Relaxed structures from a DFT study of these cases:
- MoCl5 adsorbed on a full inhibitor layer of octylphosphonic acid (bound by OctPO3H2 → PC8H18O3* + ½ H2; 5.4 per nm²) on bare W(110)
- the reaction MoCl5 → MoCl4* + Cl* at a full inhibitor layer of octylphosphonic acid (bound by OctPO3H2 → PC8H18O3* + ½ H2; 5.4 per nm²) on bare W(110)
- the reaction [C8H18O3P]H* + MoCl5 → [C8H18O3P]MoCl4* + HCl at a full inhibitor layer of octylphosphonic acid (bound by OctPO3H2 → PC8H18O3* + ½ H2; 5.4 per nm²) on bare W(110)
- MoCl5 adsorbed on a full inhibitor layer of octylphosphonic acid (bound by OctPO3H2 → PC8H18O3* + ½ H2; 5.4 per nm²), less one molecule per cell, on bare W(110)
- the reaction [C8H18O3P]* + MoCl5 → Cl* + [C8H18O3P]MoCl4* at a full inhibitor layer of octylphosphonic acid (bound by OctPO3H2 → PC8H18O3* + ½ H2; 5.4 per nm²), less one molecule per cell, on bare W(110)
- the reaction MoCl5 → MoCl4* + Cl* at a full inhibitor layer of octylphosphonic acid (bound by OctPO3H2 → PC8H18O3* + ½ H2; 5.4 per nm²), less one molecule per cell, on bare W(110)

They can include metastable forms and reference structures, such as a clean host or a free molecule. Learned potentials proposed many of the starting structures, and made any amorphous part.

A slab (C56Cl5H126MoO21P7W84, net moment 3 μB), relaxed in r2SCAN+rVV10 with the first 42 atoms held:
300
Lattice="12.9382 0 0 -5.9863 11.47 0 0 0 37.5" pbc="T T F"
W 3.862 0.273 6
W 11.586 0.819 6
W 6.373 1.365 6
W 1.159 1.912 6
W 8.883 2.458 6
W 3.669 3.004 6
W -1.545 3.55 6
W 6.179 4.096 6
W 0.965 4.643 6
W 8.69 5.189 6
W 3.476 5.735 6
W -1.738 6.281 6
W 5.986 6.827 6
W 0.772 7.374 6
W 8.497 7.92 6
W 3.283 8.466 6
W -1.931 9.012 6
W 5.793 9.558 6
W 0.579 10.104 6
W -4.635 10.651 6
W 3.09 11.197 6
W 0 0 8.235
W 7.724 0.546 8.235
W 2.51 1.092 8.235
W 10.235 1.639 8.235
W 5.021 2.185 8.235
W -0.193 2.731 8.235
W 7.531 3.277 8.235
W 2.317 3.823 8.235
W 10.042 4.37 8.235
W 4.828 4.916 8.235
W -0.386 5.462 8.235
W 7.338 6.008 8.235
W 2.124 6.554 8.235
W -3.09 7.101 8.235
W 4.635 7.647 8.235
W -0.579 8.193 8.235
W 7.145 8.739 8.235
W 1.931 9.285 8.235
W -3.283 9.832 8.235
W 4.441 10.378 8.235
W -0.772 10.924 8.235
W 3.099 11.192 10.445
W 3.866 0.287 10.471
W 11.597 0.829 10.466
W 6.373 1.364 10.47
W 1.167 1.929 10.495
W 8.89 2.462 10.465
W 3.662 3.01 10.46
W -1.54 3.549 10.454
W 6.178 4.086 10.467
W 0.968 4.646 10.497
W 8.691 5.189 10.458
W 3.462 5.727 10.489
W -1.735 6.286 10.465
W 5.975 6.82 10.47
W 0.78 7.377 10.465
W 8.483 7.915 10.452
W 3.281 8.454 10.467
W -1.931 9.009 10.465
W 5.789 9.554 10.474
W 0.574 10.098 10.458
W -4.634 10.654 10.452
W 7.751 0.531 12.623
W 2.56 1.087 12.62
W 10.237 1.657 12.61
W 10.078 4.398 12.647
W 4.817 4.84 12.628
W -0.403 5.496 12.585
W 7.119 8.768 12.615
W 1.946 9.278 12.601
W -3.323 9.857 12.604
W -0.015 0.06 12.654
W 5.069 2.151 12.714
W -0.188 2.762 12.745
W 7.572 3.277 12.663
W 7.324 6.018 12.669
W 2.081 6.58 12.747
W -3.156 7.116 12.673
W 4.657 7.593 12.688
W -0.632 8.204 12.681
W 4.462 10.348 12.668
W -0.736 10.888 12.682
W 2.324 3.827 12.786
O -3.308 7.223 14.722
O 12.797 0.113 14.769
O 7.64 0.517 14.803
O 5.407 1.998 14.755
O -0.102 2.87 14.842
O 7.783 3.242 14.787
O 7.165 6.075 14.76
O 4.876 7.307 14.786
O -1.035 8.288 14.847
O 2.169 9.409 14.801
O 4.662 10.244 14.787
O -0.554 10.951 14.764
O 9.931 1.759 14.889
O 2.207 3.858 14.885
O 10.095 4.244 14.859
O 4.937 4.855 14.908
O 2.043 6.946 14.877
Cl -3.348 10.859 14.864
H 9.263 1.035 15.009
O 6.942 9.077 15.014
H 1.965 10.347 15.086
H 7.888 9.264 15.2
P 6.142 0.734 15.273
H 5.191 3.982 15.281
P 5.763 6.191 15.325
P 9.184 3.139 15.356
P 6.055 10.42 15.368
H -1.897 5.215 15.478
P -2.045 7.366 15.551
P 1.102 3.218 15.714
O -1.318 5.992 15.77
P 1.996 8.149 15.78
H -0.079 8.554 15.822
H 1.926 1.144 15.878
O 1.696 1.904 16.456
O 0.685 8.46 16.524
H 4.129 8.415 16.711
H -0.512 4.355 16.933
C 6.139 0.956 17.024
H -3.093 8.902 16.996
C 9.06 2.907 17.118
H 0.946 6.147 17.107
C 5.828 6.306 17.102
C -2.587 7.943 17.145
C 3.183 8.04 17.091
C 5.898 10.537 17.147
H 8.713 1.869 17.195
H 6.457 1.993 17.16
C 0.51 4.077 17.175
H 3.296 6.958 17.158
H 5.081 0.958 17.285
H 5.935 7.374 17.309
H 11.885 0.142 17.367
H -3.373 7.212 17.385
H 4.89 10.177 17.371
H 8.232 3.519 17.469
H 7.882 5.76 17.533
H 4.848 6.004 17.471
H 11.171 2.684 17.581
H 6.694 4.454 17.711
H 2.292 5.182 17.715
C 1.208 5.306 17.744
H 7.148 8.839 17.721
H 7.958 0.015 17.761
Cl 4.224 3.486 17.836
H 0.424 3.29 17.933
C 6.871 5.519 17.88
H 0.534 10.482 17.874
C 6.88 0.039 17.98
C 10.266 3.09 18.036
H -5.077 10.411 18.023
C 6.923 9.857 18.061
H 10.441 4.16 18.204
H -0.794 7.291 18.164
Cl -2.741 11.174 18.227
C -1.588 8.023 18.298
H -1.113 9.006 18.292
C 2.82 8.587 18.475
H 1.739 8.584 18.621
H 3.136 9.631 18.569
Mo 2.642 1.904 18.695
H 10.211 1.304 19.213
C 0.756 5.581 19.182
H -0.331 5.443 19.262
H 4.551 7.647 19.342
C 6.619 0.54 19.397
Cl 0.466 1.303 19.414
C 9.981 2.369 19.355
C 6.701 5.82 19.366
H 0.935 6.637 19.409
H 6.901 1.6 19.462
H 3.092 6.727 19.513
H 6.847 6.897 19.525
C 6.39 9.841 19.495
H 5.54 0.523 19.567
H 8.906 2.413 19.559
H 5.661 5.605 19.638
C 3.486 7.747 19.559
C -2.273 7.792 19.637
H 5.612 9.08 19.584
H -2.527 6.725 19.727
H -3.221 8.339 19.662
H 5.893 10.796 19.681
H 8.662 5.215 20.04
H 1.181 3.682 20.129
H 2.537 4.8 20.117
H 7.419 3.975 20.21
C 1.449 4.74 20.244
C 7.611 5.051 20.311
H -1.154 2.937 20.407
H -4.596 10.184 20.354
H 1.071 10.167 20.405
H 2.406 11.311 20.414
C 1.314 11.232 20.505
C 10.71 2.873 20.591
C 7.429 9.629 20.594
H -0.402 7.843 20.716
H 7.707 8.569 20.653
Cl 3.548 1.943 20.832
H 10.363 3.884 20.834
C -1.427 8.219 20.828
H -1.357 9.315 20.835
C 3.31 8.304 20.961
H 3.629 9.353 20.983
H 2.244 8.313 21.224
H 10.735 0.918 21.47
C 1.087 5.173 21.662
H 5.159 7.551 21.749
C 10.436 1.935 21.759
H 0.004 5.07 21.802
C 7.377 5.476 21.758
H 1.306 6.245 21.769
H 7.542 6.559 21.84
C 6.864 0.243 21.883
H 9.351 1.889 21.926
C 6.896 10.097 21.943
H 6.801 11.19 21.91
H 5.775 0.147 21.966
H 7.069 1.319 21.974
H 6.321 5.313 22.006
H 3.804 6.462 21.964
C 4.092 7.521 22.004
C -2.002 7.731 22.148
H 5.881 9.707 22.09
H -1.998 6.632 22.159
H -3.056 8.029 22.211
H 2.904 4.382 22.48
H 9.304 4.918 22.54
H 1.521 3.356 22.739
H 8.069 3.687 22.741
C 1.841 4.404 22.743
C 8.246 4.769 22.787
H -0.727 2.202 22.946
H 1.337 9.894 22.93
H 2.641 11.064 22.931
H -4.157 10.05 22.99
C 1.551 10.966 23.022
C 11.124 2.294 23.066
C 7.75 9.704 23.14
H 7.798 8.608 23.212
H 10.93 3.345 23.312
H -1.194 9.345 23.317
H -0.229 7.879 23.366
C 3.896 8.044 23.419
C -1.264 8.25 23.373
H 4.136 9.115 23.455
H 2.835 7.975 23.69
H 10.82 0.357 23.928
H -0.445 5.425 24.023
C 1.681 4.994 24.142
H 2.007 6.04 24.126
C 10.644 1.403 24.206
C 7.992 5.267 24.205
H 8.193 6.345 24.242
H 5.799 7.445 24.205
H 9.557 1.508 24.293
H 6.929 5.147 24.442
H 4.551 6.225 24.353
C 4.739 7.302 24.446
C 7.201 10.278 24.439
H -5.722 11.37 24.367
C 1.117 11.443 24.401
H 7.287 1.051 24.486
H 6.146 9.996 24.53
H 0.032 11.317 24.499
C 0.26 4.912 24.681
H -2.048 6.767 24.716
C -1.944 7.856 24.676
H -2.962 8.255 24.673
H -0.062 3.873 24.762
H 2.359 4.475 24.828
H 9.902 4.669 25.038
C 8.836 4.554 25.249
H 8.619 3.483 25.263
H -0.563 1.61 25.504
H 1.642 9.629 25.461
C 1.83 10.704 25.524
H 2.911 10.85 25.46
C 11.287 1.691 25.554
H -3.94 10.131 25.649
H 0.177 5.367 25.671
C -4.991 9.836 25.689
H 7.911 8.748 25.804
H 11.049 2.7 25.898
C 4.467 7.747 25.876
C -1.202 8.345 25.91
H -1.1 9.433 25.902
H -0.194 7.923 25.952
H 4.653 8.817 25.997
H 3.425 7.563 26.149
H 10.939 0.99 26.316
H 8.653 4.945 26.252
H 1.502 11.042 26.509
H 5.099 7.216 26.59
H 7.511 10.278 26.587
H -1.719 8.064 26.83

A slab (C56Cl5H126MoO21P7W84, net moment 3 μB), relaxed in r2SCAN+rVV10 with the first 42 atoms held:
300
Lattice="12.9382 0 0 -5.9863 11.47 0 0 0 37.5" pbc="T T F"
W 3.862 0.273 6
W 11.586 0.819 6
W 6.373 1.365 6
W 1.159 1.912 6
W 8.883 2.458 6
W 3.669 3.004 6
W -1.545 3.55 6
W 6.179 4.096 6
W 0.965 4.643 6
W 8.69 5.189 6
W 3.476 5.735 6
W -1.738 6.281 6
W 5.986 6.827 6
W 0.772 7.374 6
W 8.497 7.92 6
W 3.283 8.466 6
W -1.931 9.012 6
W 5.793 9.558 6
W 0.579 10.104 6
W -4.635 10.651 6
W 3.09 11.197 6
W 0 0 8.235
W 7.724 0.546 8.235
W 2.51 1.092 8.235
W 10.235 1.639 8.235
W 5.021 2.185 8.235
W -0.193 2.731 8.235
W 7.531 3.277 8.235
W 2.317 3.823 8.235
W 10.042 4.37 8.235
W 4.828 4.916 8.235
W -0.386 5.462 8.235
W 7.338 6.008 8.235
W 2.124 6.554 8.235
W -3.09 7.101 8.235
W 4.635 7.647 8.235
W -0.579 8.193 8.235
W 7.145 8.739 8.235
W 1.931 9.285 8.235
W -3.283 9.832 8.235
W 4.441 10.378 8.235
W -0.772 10.924 8.235
W -1.548 3.547 10.446
W 3.864 0.274 10.479
W 11.593 0.827 10.466
W 6.381 1.373 10.472
W 1.161 1.925 10.473
W 8.888 2.464 10.472
W 3.671 3.011 10.457
W 6.18 4.087 10.471
W 0.971 4.648 10.479
W 8.691 5.179 10.451
W 3.47 5.728 10.484
W -1.735 6.284 10.456
W 5.972 6.812 10.46
W 0.783 7.387 10.466
W 8.489 7.924 10.467
W 3.272 8.457 10.479
W -1.937 9.017 10.473
W 5.787 9.555 10.475
W 0.576 10.097 10.472
W -4.625 10.66 10.467
W 3.094 11.187 10.456
W -0.393 5.485 12.55
W 7.746 0.533 12.64
W 2.555 1.093 12.607
W 10.236 1.677 12.609
W 4.839 4.837 12.645
W -3.167 7.123 12.591
W 7.096 8.786 12.575
W -0.745 10.854 12.619
W -0.025 0.055 12.66
W 5.077 2.142 12.712
W -0.196 2.759 12.693
W 7.579 3.289 12.681
W 2.333 3.817 12.737
W 10.079 4.435 12.675
W 7.331 6.017 12.666
W 2.112 6.553 12.746
W 4.656 7.597 12.686
W -0.612 8.18 12.665
W 1.925 9.277 12.696
W -3.305 9.842 12.725
W 4.437 10.351 12.682
O -3.482 8.236 14.5
O 7.213 6.179 14.734
O 12.778 0.147 14.776
O 7.657 0.629 14.808
O 5.319 1.838 14.76
O -0.144 2.908 14.765
O 7.805 3.277 14.792
O 2.227 3.807 14.838
O 2.185 6.751 14.828
O 4.917 7.397 14.757
O -1.047 7.962 14.847
O 1.822 9.252 14.84
O 4.609 10.303 14.788
Cl -3.274 11.424 14.824
O 9.971 1.79 14.883
O 10.13 4.272 14.907
O 5.056 4.914 14.908
H 9.347 1.035 15.032
H 0.337 10.134 15.003
O -0.402 10.809 14.963
O 6.858 9.135 15.157
P 5.807 6.285 15.307
H 7.819 9.272 15.259
P 6.233 0.779 15.354
P 9.205 3.156 15.37
P 5.989 10.497 15.396
P 0.999 3.397 15.631
H 4.564 4.388 15.6
H -2.725 5.661 15.599
P -2.41 7.881 15.558
P 1.98 7.988 15.707
H -0.086 7.836 15.906
H 0.075 5.474 16.07
H 1.649 1.369 16.172
O -2.656 6.48 16.183
O 1.416 2.204 16.641
O 0.682 7.836 16.569
H 4.107 8.468 16.629
H -2.032 9.916 16.581
C 0.306 4.627 16.726
C -2.497 8.996 16.939
H -0.658 4.186 16.996
C 3.193 8.024 17.012
C 6.136 0.967 17.107
H 8.685 1.808 17.117
C 9.015 2.855 17.122
C 5.93 6.448 17.072
H 3.389 6.952 17.096
H -3.556 9.24 17.081
H 6.133 7.51 17.239
C 5.749 10.737 17.155
H 11.656 0.353 17.287
H 5.057 0.975 17.286
H 6.454 1.989 17.326
H 8.147 3.431 17.436
H 4.76 10.324 17.375
Cl 4.235 3.662 17.463
H 4.943 6.25 17.479
H 6.718 4.534 17.55
H 7.944 5.815 17.592
H 11.089 2.664 17.8
C 6.906 5.57 17.839
H 1.573 6.026 17.773
H 0.465 10.412 17.787
H 7.022 9.138 17.892
H 1.892 11.425 17.92
C 1.025 5.11 17.985
H -5.221 10.748 18.038
C 0.802 11.425 18.039
H -0.947 8.035 18.135
C 6.786 10.183 18.129
C 10.117 3.003 18.171
H 1.851 4.44 18.29
C -1.888 8.567 18.283
Cl 3.058 0.243 18.437
H 10.225 4.059 18.44
C 2.808 8.541 18.402
H 2.977 9.62 18.471
H 1.744 8.387 18.592
Mo 2.478 2.476 18.665
H -1.628 9.494 18.802
H -0.658 6.057 18.904
H -2.87 6.721 18.872
H 9.977 1.117 19.188
C 0.093 5.306 19.169
C -2.804 7.765 19.201
H 4.689 7.893 19.233
H -3.821 8.172 19.152
H -0.445 4.37 19.336
C 6.612 5.719 19.33
C 9.711 2.164 19.392
H 3.391 6.744 19.419
C 6.393 0.287 19.478
H 5.309 0.405 19.515
H 8.62 2.18 19.477
H 5.526 5.685 19.463
C 3.623 7.816 19.47
Cl 0.411 1.894 19.604
C 6.277 10.285 19.561
H 6.936 6.711 19.673
H 5.382 9.669 19.675
H 5.967 11.316 19.741
H 6.798 1.268 19.752
H 6.877 3.662 19.839
C 7.199 4.641 20.22
H 8.295 4.66 20.181
H 0.547 9.722 20.155
H 1.902 5.414 20.346
C 0.845 5.69 20.447
H -4.671 10.371 20.369
C 0.818 10.725 20.513
H 0.83 6.777 20.587
C -2.304 7.839 20.642
H 7.478 8.81 20.577
C 7.309 9.895 20.608
H 1.907 10.721 20.638
C 10.292 2.574 20.737
H 11.368 2.725 20.66
Cl 3.506 2.982 20.706
H -1.234 7.592 20.667
C 3.393 8.31 20.889
H 9.866 3.538 21.039
H -2.378 8.881 20.982
H 3.63 9.379 20.952
H 2.331 8.225 21.145
H -2.936 5.891 21.297
H 10.414 0.566 21.489
H 0.416 3.909 21.541
H 5.614 4.803 21.639
C -3.042 6.936 21.617
H 8.822 7.156 21.579
C 6.709 4.787 21.655
C 0.316 4.989 21.69
H 5.291 7.678 21.68
H -0.946 10.982 21.709
C 10.01 1.534 21.813
H -0.757 5.187 21.81
H 4.022 6.478 21.821
H 8.926 1.391 21.919
C 4.224 7.552 21.913
C 0.142 10.961 21.858
C 6.89 10.301 22.014
H 7.027 5.757 22.058
H 6.834 11.396 22.06
H 6.395 0.486 22.234
H 6.879 2.71 22.155
H 5.876 9.932 22.217
H 0.27 8.912 22.501
C 7.165 3.678 22.586
H 8.259 3.674 22.653
H 2.141 5.271 22.781
C 0.494 9.911 22.901
H -4.079 10.105 22.856
C 1.063 5.386 22.953
C -2.544 7.078 23.05
H 11.696 2.011 23.059
H -1.469 6.859 23.083
H 7.841 8.692 23.075
C -5.105 9.79 23.091
H 1.576 9.927 23.088
C 10.61 1.893 23.164
H 0.899 6.452 23.166
C 3.959 7.996 23.344
H -2.648 8.122 23.371
H 4.077 9.086 23.42
H 10.233 2.873 23.485
H 2.911 7.79 23.599
H 9.734 5.136 23.685
H 5.483 3.722 23.915
H 4.745 11.368 23.937
H 0.897 3.503 23.961
C 6.575 3.797 23.984
C 9.666 6.173 24.034
H 8.597 6.422 24.024
H -1.329 10.075 24.022
H 5.912 7.54 24.113
C 10.312 0.862 24.244
C 0.663 4.555 24.164
C -0.25 10.093 24.218
H 9.228 0.715 24.313
H -0.425 4.601 24.292
H 4.757 6.233 24.272
H 6.789 4.796 24.381
C 4.866 7.32 24.362
C 7.465 10.269 24.488
H -5.408 11.362 24.517
H 6.924 1.737 24.554
H -0.034 11.088 24.622
H 6.416 10.021 24.686
C 7.112 2.743 24.939
H -0.135 8.031 24.869
H 8.193 2.848 25.065
C 0.109 9.028 25.244
H 2.446 4.933 25.336
C 1.36 5.003 25.442
H -3.542 9.876 25.395
H -1.686 5.96 25.498
C -2.732 6.271 25.454
H 1.179 9.046 25.467
C 10.867 1.258 25.604
H 11.948 1.41 25.556
H 8.222 8.575 25.599
C -4.599 9.662 25.574
H 1.12 6.044 25.674
H -2.781 7.297 25.823
C 4.57 7.752 25.791
H 6.651 2.813 25.927
H 4.67 8.836 25.901
H 10.421 2.194 25.951
H 9.642 5.639 26.143
H 3.549 7.486 26.074
H -0.431 9.169 26.183
H 1.068 4.394 26.299
H 10.67 0.495 26.361
H 5.248 7.282 26.506
H -4.856 10.047 26.563

A slab (C56H126O21P7W84), relaxed in r2SCAN+rVV10 with the first 42 atoms held:
294
Lattice="12.9382 0 0 -5.9863 11.47 0 0 0 32.5" pbc="T T F"
W 3.862 0.273 6
W 11.586 0.819 6
W 6.373 1.365 6
W 1.159 1.912 6
W 8.883 2.458 6
W 3.669 3.004 6
W -1.545 3.55 6
W 6.179 4.096 6
W 0.965 4.643 6
W 8.69 5.189 6
W 3.476 5.735 6
W -1.738 6.281 6
W 5.986 6.827 6
W 0.772 7.374 6
W 8.497 7.92 6
W 3.283 8.466 6
W -1.931 9.012 6
W 5.793 9.558 6
W 0.579 10.104 6
W -4.635 10.651 6
W 3.09 11.197 6
W 0 0 8.235
W 7.724 0.546 8.235
W 2.51 1.092 8.235
W 10.235 1.639 8.235
W 5.021 2.185 8.235
W -0.193 2.731 8.235
W 7.531 3.277 8.235
W 2.317 3.823 8.235
W 10.042 4.37 8.235
W 4.828 4.916 8.235
W -0.386 5.462 8.235
W 7.338 6.008 8.235
W 2.124 6.554 8.235
W -3.09 7.101 8.235
W 4.635 7.647 8.235
W -0.579 8.193 8.235
W 7.145 8.739 8.235
W 1.931 9.285 8.235
W -3.283 9.832 8.235
W 4.441 10.378 8.235
W -0.772 10.924 8.235
W 3.673 3.018 10.443
W 5.966 6.809 10.443
W 8.485 7.905 10.441
W -4.628 10.661 10.438
W 3.863 0.278 10.467
W 11.596 0.825 10.489
W 6.384 1.367 10.479
W 1.162 1.917 10.486
W 8.892 2.458 10.485
W -1.539 3.54 10.463
W 6.186 4.086 10.464
W 0.969 4.651 10.48
W 8.693 5.172 10.454
W 3.467 5.742 10.48
W -1.732 6.277 10.459
W 0.781 7.393 10.48
W 3.269 8.47 10.498
W -1.933 9.016 10.464
W 5.775 9.562 10.479
W 0.575 10.104 10.488
W 3.097 11.187 10.488
W 7.11 8.744 12.494
W 2.531 1.068 12.581
W 10.246 1.677 12.636
W 4.852 4.866 12.605
W -0.388 5.488 12.568
W -3.17 7.107 12.575
W -3.304 9.836 12.624
W -0.815 10.877 12.645
W 0.036 0.018 12.69
W 7.712 0.531 12.668
W 5.044 2.149 12.681
W -0.171 2.764 12.732
W 7.569 3.29 12.678
W 2.36 3.819 12.687
W 10.078 4.435 12.682
W 7.315 6.014 12.669
W 2.115 6.562 12.742
W 4.661 7.623 12.695
W -0.636 8.19 12.668
W 1.9 9.303 12.731
W 4.446 10.366 12.74
O -3.571 8.357 14.421
O 5.2 1.909 14.754
O -0.028 3.063 14.845
O 7.752 3.3 14.821
O 2.426 3.835 14.835
O 7.141 6.102 14.789
O 4.895 7.405 14.789
O 0.002 0.096 14.85
O 7.55 0.662 14.909
O 9.933 1.836 14.941
O 10.091 4.343 14.91
O 4.953 4.873 14.938
O 2.212 6.731 14.865
O 1.637 9.209 14.905
O 4.646 10.457 14.934
O -1.119 8.143 14.969
H 9.3 1.086 15.067
H 0.131 10.181 15.095
O -0.568 10.893 15.064
H 3.994 4.765 15.16
H 7.537 9.11 15.187
P 5.728 6.25 15.31
P 6.109 0.86 15.36
P 9.167 3.224 15.352
H 1.143 0.989 15.539
P -2.534 8.058 15.524
P 1.302 3.124 15.584
H -2.799 5.85 15.609
P 6.004 10.622 15.58
P 1.904 7.946 15.734
O 6.781 9.241 15.794
O 1.759 1.655 15.965
H -0.145 7.704 16.066
O -2.812 6.666 16.19
H -2.959 10.198 16.264
H 4.071 8.466 16.422
O 0.664 7.636 16.663
C -2.866 9.252 16.812
H 0.75 5.008 16.854
C 3.178 8.164 16.963
H 11.687 0.858 17.146
C 5.956 1.24 17.106
H 6.194 2.311 17.137
C 9.108 3.042 17.133
C 1.079 4 17.131
C 5.827 6.398 17.096
H 7.887 5.762 17.243
H 5.91 7.477 17.244
H -3.859 9.007 17.205
H 4.88 1.174 17.312
H 8.85 1.99 17.292
H 11.254 2.987 17.327
H 3.34 7.138 17.304
C 5.857 11.25 17.264
H 3.174 4.434 17.436
H 8.279 3.628 17.52
H 4.874 6.097 17.532
H -0.846 9.485 17.485
H -4.938 11.238 17.483
H 0.256 3.527 17.671
H 4.964 10.842 17.743
H 7.818 0.455 17.848
C 6.967 5.706 17.831
C 10.393 3.371 17.883
H 10.525 4.458 17.928
C -1.84 9.391 17.929
H 2.956 10.098 17.899
C 2.318 4.077 18.023
H 6.716 4.647 17.963
C 6.766 0.489 18.143
C 7.123 10.954 18.071
C 2.968 9.044 18.191
H 7.195 9.871 18.218
H 0.458 10.916 18.208
H 2.586 3.074 18.375
H -1.594 7.31 18.46
H -2.034 10.335 18.452
H 2.005 8.836 18.664
H 5.065 8.899 18.666
H 1.797 6.002 18.795
H 7.513 7.392 19.039
C -1.811 8.264 18.954
H 10.46 1.684 19.215
C 2.09 5.025 19.2
C 7.175 6.357 19.195
C 4.103 8.749 19.173
H 0.195 1.251 19.31
C 10.353 2.776 19.286
C 0.268 0.163 19.428
H 6.938 2.208 19.421
H 4.07 7.678 19.401
H -2.798 8.157 19.425
H 2.413 0.237 19.542
C 6.646 1.152 19.51
H 4.203 5.32 19.513
H 0.203 8.703 19.47
H 9.144 5.583 19.624
H 9.361 2.949 19.722
H 6.211 6.434 19.713
H 5.592 1.157 19.824
H -0.536 3.208 19.797
H 1.23 4.68 19.788
C -0.745 8.553 20
H -4.265 10.182 20.049
C 3.296 5.191 20.12
C 8.16 5.641 20.106
C -4.405 11.27 20.112
H 6.377 11.328 20.06
H 8.535 0.432 20.202
C -1.536 3.33 20.233
H -1.683 4.412 20.34
H 7.827 4.604 20.257
H 4.297 10.58 20.309
H -0.968 9.508 20.495
C 4.135 9.51 20.489
C 7.502 0.477 20.565
H 3.654 3.103 20.615
H -0.394 6.505 20.559
H 3.182 6.12 20.692
H 1.193 10.905 20.686
H 6.201 9.03 20.87
H 3.169 9.433 21
C 3.527 4.067 21.124
C -0.532 7.475 21.054
H 1.55 7.927 21.249
H 8.658 7.349 21.317
C 5.236 8.965 21.393
H 11.572 1.596 21.492
H 5.659 4.194 21.452
C 8.28 6.327 21.461
H 5.06 7.892 21.549
C 1.691 0.213 21.572
C 11.374 2.67 21.604
H 3.842 0.233 21.696
H 1.603 1.304 21.664
H -1.425 7.379 21.686
H 7.815 2.216 21.793
H 2.632 3.968 21.752
C 7.483 1.175 21.915
H 7.276 6.438 21.892
C 0.688 7.781 21.914
H 10.364 2.751 22.028
C 4.73 4.353 22.018
H -2.762 5.484 22.044
H -2.867 10.141 22.028
H 0.438 3.255 22.106
H -5.139 11.257 22.13
C -2.989 11.22 22.206
H 6.452 1.229 22.286
H 4.723 5.418 22.289
H 1.178 5.752 22.411
H 0.539 8.74 22.429
H 9.382 0.4 22.546
C 9.167 5.597 22.458
C -0.558 3.273 22.568
H 8.786 4.577 22.603
H 5.561 10.715 22.611
H -0.794 4.334 22.721
C 5.353 9.645 22.748
C 8.362 0.476 22.942
C 1.04 6.706 22.932
H 4.832 2.468 23.055
H 3.152 7.183 23.052
H 7.398 9.072 23.089
H 2.028 10.912 23.07
C 4.767 3.534 23.3
H 4.39 9.592 23.272
H 0.196 6.558 23.617
C 6.438 9.024 23.619
C 3.09 0.017 23.702
H -0.269 1.506 23.749
H 6.878 3.812 23.707
C 2.298 7.043 23.722
H -3.273 7.305 23.666
H 6.221 7.956 23.745
H 5.257 0.012 23.82
H 3.817 3.667 23.831
C 9.248 6.299 23.808
H 2.973 1.09 23.887
C -0.495 2.567 23.914
H -1.469 9.918 24.15
H 8.76 2.194 24.165
C 5.917 3.937 24.211
H 8.234 6.445 24.195
H -3.737 10.996 24.205
C 8.402 1.165 24.297
H 2.173 7.972 24.287
C -1.584 10.996 24.299
H 11.455 2.598 24.388
H 1.537 3.147 24.379
H 2.557 6.252 24.43
H 5.829 4.989 24.499
H -1.834 5.392 24.471
H 7.384 1.247 24.694
C 0.547 3.176 24.843
C -2.859 5.531 24.825
H 10.319 0.378 24.929
H 6.783 10.752 24.882
H 9.657 4.537 25.001
C 6.566 9.685 24.983
H 5.943 3.342 25.126
H 0.318 4.223 25.057
C 9.291 0.436 25.294
H 2.955 10.882 25.45
H -1.522 11.195 25.37
H 7.367 9.237 25.575
H 5.637 9.594 25.551
H 0.607 2.645 25.795
H -2.811 6.048 25.785
H 9.307 0.935 26.266
